{"formula": "rhombohedral AuRhS2", "sg": "R-3m, no. 166", "xc": "DFT (PBEsol)", "ρ [g/cc]": 8.163, "⟨dNN⟩ [Å]": 2.300, "unit-cell edge length a [Å]": 3.520, "Rh-site bond length averaged over the 6 nearest neighbours [Å]": 2.342}